Simulation summary

gaseous WCl5(NH2), name: amidopentachlorotungsten / ωB97M-V without VV10//ωB97X-D3(BJ) (remark: not checked against measurements) / mean static electronic polarizability ⟨α⟩: 20.4 Å^3
gaseous SbOBr, name: bromooxoantimony / ωB97M-V without VV10//ωB97X-D3(BJ) (remark: not checked against measurements) / mean static electronic polarizability ⟨α⟩: 9.57 Å^3
gaseous Ge(OH)3, name: trihydroxogermanium / ωB97M-V without VV10//ωB97X-D3(BJ) (remark: not checked against measurements) / mean static electronic polarizability ⟨α⟩: 6.88 Å^3
gaseous W(CO)4(PF3), name: tetracarbonyl(trifluorophosphine)tungsten / ωB97M-V without VV10//ωB97X-D3(BJ) (remark: not checked against measurements) / mean static electronic polarizability ⟨α⟩: 20.6 Å^3
gaseous ZrCl3(NC4H8), name: trichloro(pyrrolidino)zirconium / ωB97M-V without VV10//ωB97X-D3(BJ) (remark: not checked against measurements) / mean static electronic polarizability ⟨α⟩: 20.5 Å^3
gaseous InCl2(dmp), name: dichloro(3-dimethylaminopropyl)indium / ωB97M-V without VV10//ωB97X-D3(BJ) (remark: not checked against measurements) / mean static electronic polarizability ⟨α⟩: 19.4 Å^3
gaseous In(SH)2, name: bis(sulfanyl)indium / ωB97M-V without VV10//ωB97X-D3(BJ) (remark: not checked against measurements) / mean static electronic polarizability ⟨α⟩: 13.7 Å^3
gaseous SiCl2(NMe3), name: dichloro(trimethylamine)silicon / ωB97M-V without VV10//ωB97X-D3(BJ) (remark: not checked against measurements) / mean static electronic polarizability ⟨α⟩: 15.9 Å^3
gaseous Mn(O2CH), name: (formato)manganese / ωB97M-V without VV10//ωB97X-D3(BJ) (remark: not checked against measurements) / mean static electronic polarizability ⟨α⟩: 9.41 Å^3
gaseous Ti(NEtMe)3, name: tris(ethylmethylamido)titanium / ωB97M-V without VV10//ωB97X-D3(BJ) (remark: not checked against measurements) / mean static electronic polarizability ⟨α⟩: 27.4 Å^3
gaseous CClI2, name: chlorodiiodomethyl radical / ωB97M-V without VV10//ωB97X-D3(BJ) (remark: not checked against measurements) / mean static electronic polarizability ⟨α⟩: 14.4 Å^3
gaseous CuMe, name: methylcopper / ωB97M-V without VV10//ωB97X-D3(BJ) (remark: not checked against measurements) / mean static electronic polarizability ⟨α⟩: 6.79 Å^3
gaseous HfH(NMe2), name: (dimethylamido)hydridohafnium / ωB97M-V without VV10//ωB97X-D3(BJ) (remark: not checked against measurements; the spin-orbit correction may lower a closed shell slightly too much) / mean static electronic polarizability ⟨α⟩: 16.7 Å^3
gaseous TiCpMe2, name: (cyclopentadienyl)dimethyltitanium / ωB97M-V without VV10//ωB97X-D3(BJ) (remark: not checked against measurements) / mean static electronic polarizability ⟨α⟩: 17.1 Å^3
gaseous MoCp(allyl)(CO)2, name: (allyl)dicarbonyl(cyclopentadienyl)molybdenum / ωB97M-V without VV10//ωB97X-D3(BJ) (remark: not checked against measurements) / mean static electronic polarizability ⟨α⟩: 22.7 Å^3
gaseous In(NH2)2, name: diamidoindium / ωB97M-V without VV10//ωB97X-D3(BJ) (remark: not checked against measurements) / mean static electronic polarizability ⟨α⟩: 10.0 Å^3